Computed values

1. CH<sub>4</sub> on the Si(100)-(2×1):Cl surface, one Cl on every dimer atom, molecularly adsorbed at 0.85 per nm²: HSE06-D3//r2SCAN+rVV10 (remark: not checked against measurements) adsorbate binding energy E<sub>b</sub> (more negative = stronger binding) -0.12 eV
2. hexafluoroacetylacetone (enol) adsorbed on α-cristobalite SiO2(101) with 4.9 single silanols per nm², molecularly adsorbed at 0.61 per nm²: RPBE-D3//r2SCAN+rVV10 (remark: the same calculation in r2SCAN+rVV10 missed its lab check) adsorbate binding energy E<sub>b</sub> (more negative = stronger binding) -0.47 eV
3. NF<sub>3</sub> on an amorphous HfO<sub>2</sub> film surface with [OH] = 6.7 nm⁻², molecularly adsorbed at 0.84 per nm²: rev-vdW-DF2//r2SCAN+rVV10 (remark: not checked against measurements; one small patch, and a learned potential made the glass) adsorbate binding energy E<sub>b</sub> (more negative = stronger binding) -0.32 eV
4. adsorption system of CN on hydroxylated Al<sub>2</sub>O<sub>3</sub>(0001) (α phase), 15.3 bridging OH nm^-2, molecularly adsorbed at 0.73 per nm²: HSE06-D3//r2SCAN+rVV10 (remark: not checked against measurements) adsorbate binding energy E<sub>b</sub> (more negative = stronger binding) -1.19 eV